DFT results

reaction Ru(Me-amd)* + H* → Ru* + HMe-amd* on Ru(0001), HMe-amd: N,N'-dimethylacetamidine, Me-amd: N,N'-dimethylacetamidinate by harmonic transition-state theory on optB88-vdW//rev-vdW-DF2 (remark: the same calculation in rev-vdW-DF2 missed its lab check on barriers; the saddle is only one stage's, and another may be higher; DFT didn't follow the whole path) -> log₁₀(k_1/s⁻¹), forward step, per site with θ = 1 for each adsorbed reactant, T = 200 °C -1.0, log₁₀(k_1/s⁻¹), forward step, per site with θ = 1 for each adsorbed reactant, T = 300 °C 1.5, log₁₀(k_1/s⁻¹), forward step, per site with θ = 1 for each adsorbed reactant, T = 400 °C 3.2, lg(k_rev/s⁻¹) at 300 °C, site-normalised, unit coverages 4.4
reaction Ir(cyclo[CH2CHCHCHCHCH])(EtCp)* → Ir(EtCp)* + cyclo[CH2CHCHCHCHCH]* on Ir(211) by harmonic transition-state theory on rev-vdW-DF2 (remark: this method missed its lab check on barriers; close to its periodic image, so may depend on the cell's size; an earlier saddle may be higher) -> log₁₀ of the forward rate constant k_f (s⁻¹) at 200 °C 11.7, log₁₀ of the forward rate constant k_f (s⁻¹) at 300 °C 11.9, log₁₀ of the forward rate constant k_f (s⁻¹) at 400 °C 12.0, lg(k_rev/s⁻¹) at 300 °C, site-normalised, unit coverages 5.5
reaction Mo(CH2CHCH2)Cp(CO)2* → MoCp(CO)2* + CH2CHCH2* on Mo(110) precovered with 4.6 H per nm², supercell area of 1.75 nm² by harmonic transition-state theory on r2SCAN+rVV10//rev-vdW-DF2 (remark: the same calculation in rev-vdW-DF2 missed its lab check on clean surfaces' barriers; a bond is so stretched that an adsorbate may be little more than its pieces; an adsorbed state may be short-lived; only an estimate, as no saddle converged; may be too fast, as any rise to the separated fragments isn't counted) -> log₁₀ of the forward rate constant k_f (s⁻¹) at 200 °C 10.7, log₁₀ of the forward rate constant k_f (s⁻¹) at 300 °C 11.0, log₁₀ of the forward rate constant k_f (s⁻¹) at 400 °C 11.2
the reaction SiO* → O* + Si* on Si-terminated MnP-type RhSi(011) (axes b < a < c) by harmonic transition-state theory on RPBE//rev-vdW-DF2 -> log₁₀ of the forward rate constant k_f (s⁻¹) at 200 °C 1.4, log₁₀ of the forward rate constant k_f (s⁻¹) at 300 °C 3.6, log₁₀ of the forward rate constant k_f (s⁻¹) at 400 °C 5.0, lg(k_rev/s⁻¹) at 300 °C, site-normalised, unit coverages 13.0, log10 of the reaction probability per gas-surface collision at 300 °C 0.0
ring-opening reaction of cyclo[C(CHC)CCHCHCH]* to adsorbed CCHCHCHCCHC over Rh(211) by harmonic transition-state theory on rev-vdW-DF2 (remark: this method missed its lab check on barriers) -> log₁₀ of the forward rate constant k_f (s⁻¹) at 200 °C 3.7, log₁₀ of the forward rate constant k_f (s⁻¹) at 300 °C 5.4, log₁₀ of the forward rate constant k_f (s⁻¹) at 400 °C 6.6, base-10 logarithm of the reverse reaction rate constant in s⁻¹ at 300 °C 3.2
decomposition of SiH₃Cl* into SiH₂Cl* and H* over the Mo/Si-terminated (110) facet of MoSi₂ in its tetragonal phase by harmonic transition-state theory on rev-vdW-DF2 (remark: this method missed its lab check on barriers; it probably has a faster way to split) -> log₁₀ of the forward rate constant k_f (s⁻¹) at 200 °C 11.9, log₁₀ of the forward rate constant k_f (s⁻¹) at 300 °C 12.1, log₁₀ of the forward rate constant k_f (s⁻¹) at 400 °C 12.2, lg(k_rev/s⁻¹) at 300 °C, site-normalised, unit coverages 12.3, log10 of the reaction probability per gas-surface collision at 300 °C 0.0
CH₃CCH(ads) → CH₂CCH(ads) + H(ads) on IrAl(110) with mixed Al/Ir termination by harmonic transition-state theory on RPBE//rev-vdW-DF2 -> log₁₀ of the forward rate constant k_f (s⁻¹) at 200 °C 1.0, log₁₀ of the forward rate constant k_f (s⁻¹) at 300 °C 3.1, log₁₀ of the forward rate constant k_f (s⁻¹) at 400 °C 4.5, lg(k_rev/s⁻¹) at 300 °C, site-normalised, unit coverages 3.3, log10 of the reaction probability per gas-surface collision at 300 °C -0.1
reaction Ni(tmeda)Cl2* → Ni(CH3N(CH2)CH2CH2N(CH3)CH3)Cl2* + H* on Ni/Si-terminated NiSi(111), tmeda: tetramethylethylenediamine by harmonic transition-state theory on RPBE//rev-vdW-DF2 (remark: may be bound too weakly, as this method favours another spin; it probably has a faster way to split) -> log₁₀ of the forward rate constant k_f (s⁻¹) at 200 °C -6.9, log₁₀ of the forward rate constant k_f (s⁻¹) at 300 °C -3.6, log₁₀ of the forward rate constant k_f (s⁻¹) at 400 °C -1.3, lg(k_rev/s⁻¹) at 300 °C, site-normalised, unit coverages -14.7, log10 of the reaction probability per gas-surface collision at 300 °C -16.8
BO* → B* + O* on Si-terminated CoSi₂(111) by harmonic transition-state theory on optB88-vdW//rev-vdW-DF2 (remark: the same calculation in rev-vdW-DF2 missed its lab check on barriers; only an estimate, as no saddle converged) -> log₁₀ of the forward rate constant k_f (s⁻¹) at 200 °C -9.1, log₁₀ of the forward rate constant k_f (s⁻¹) at 300 °C -5.6, log₁₀ of the forward rate constant k_f (s⁻¹) at 400 °C -3.1, lg(k_rev/s⁻¹) at 300 °C, site-normalised, unit coverages 9.9
dissociation of adsorbed AlF into adsorbed Al and adsorbed F on Al/Co-terminated CoAl(110) by harmonic transition-state theory on rev-vdW-DF2 (remark: this method missed its lab check on barriers) -> log₁₀ of the forward rate constant k_f (s⁻¹) at 200 °C -2.9, log₁₀ of the forward rate constant k_f (s⁻¹) at 300 °C -0.2, log₁₀ of the forward rate constant k_f (s⁻¹) at 400 °C 1.7, lg(k_rev/s⁻¹) at 300 °C, site-normalised, unit coverages 12.0, log10 of the reaction probability per gas-surface collision at 300 °C 0.0
reaction Me-amd* → CH3NC(CH3)NCH2* + H* on Co/Si-terminated CoSi(100), Me-amd: N,N'-dimethylacetamidinate by harmonic transition-state theory on rev-vdW-DF2 (remark: this method missed its lab check on barriers) -> log₁₀ of the forward rate constant k_f (s⁻¹) at 200 °C 6.4, log₁₀ of the forward rate constant k_f (s⁻¹) at 300 °C 7.5, log₁₀ of the forward rate constant k_f (s⁻¹) at 400 °C 8.3, lg(k_rev/s⁻¹) at 300 °C, site-normalised, unit coverages 10.0
reaction Al(CH3CH(CH2)CH3)2(N(CH3)2)* → Al(CH3CH(CH2)CH3)(N(CH3)2)* + CH3CH(CH2)CH3* on Al/Sc-terminated Al3Sc(111) by harmonic transition-state theory on optB88-vdW//rev-vdW-DF2 (remark: the same calculation in rev-vdW-DF2 missed its lab check on barriers) -> log₁₀ of the forward rate constant k_f (s⁻¹) at 200 °C 7.0, log₁₀ of the forward rate constant k_f (s⁻¹) at 300 °C 8.1, log₁₀ of the forward rate constant k_f (s⁻¹) at 400 °C 8.8, lg(k_rev/s⁻¹) at 300 °C, site-normalised, unit coverages 6.6, log10 of the reaction probability per gas-surface collision at 300 °C 0.0
the reaction TaI2* → TaI* + I* on N-terminated ε-TaN(10-11) by harmonic transition-state theory on r2SCAN+rVV10//rev-vdW-DF2 (remark: the same calculation in rev-vdW-DF2 missed its lab check on barriers) -> log₁₀ of the forward rate constant k_f (s⁻¹) at 200 °C 11.4, log₁₀ of the forward rate constant k_f (s⁻¹) at 300 °C 11.6, log₁₀ of the forward rate constant k_f (s⁻¹) at 400 °C 11.8, lg(k_rev/s⁻¹) at 300 °C, site-normalised, unit coverages 9.5
C2(ads) → 2 C(ads) on NiSi₂(111) (Si termination) by harmonic transition-state theory on optB88-vdW//rev-vdW-DF2 (remark: the same calculation in rev-vdW-DF2 missed its lab check on barriers; the surface itself rearranges; a much lower path may exist) -> log₁₀ of the forward rate constant k_f (s⁻¹) at 200 °C -15.4, log₁₀ of the forward rate constant k_f (s⁻¹) at 300 °C -10.5, log₁₀ of the forward rate constant k_f (s⁻¹) at 400 °C -7.0, lg(k_rev/s⁻¹) at 300 °C, site-normalised, unit coverages 4.2
reaction Cu(cyclo[CCH2CH2CHCHCH2CH2CH])(hfac)* → Cu(hfac)* + cyclo[CCH2CH2CHCHCH2CH2CH]* on Al-terminated θ-CuAl2(001), hfac: hexafluoroacetylacetonate by harmonic transition-state theory on rev-vdW-DF2 (remark: this method missed its lab check on barriers; the surface itself rearranges; the saddle has no imaginary mode on a rigid slab) -> log₁₀ of the forward rate constant k_f (s⁻¹) at 200 °C 1.5, log₁₀ of the forward rate constant k_f (s⁻¹) at 300 °C 3.4, log₁₀ of the forward rate constant k_f (s⁻¹) at 400 °C 4.8
the reaction Ti(N(CH3)2)2(NH2)Cl2* → Ti(N(CH3)2)2(NH2)Cl* + Cl* on N/Ti-terminated TiN(100) by harmonic transition-state theory on RPBE//rev-vdW-DF2 -> log₁₀ of the forward rate constant k_f (s⁻¹) at 200 °C 7.6, log₁₀ of the forward rate constant k_f (s⁻¹) at 300 °C 8.5, log₁₀ of the forward rate constant k_f (s⁻¹) at 400 °C 9.1, lg(k_rev/s⁻¹) at 300 °C, site-normalised, unit coverages 6.7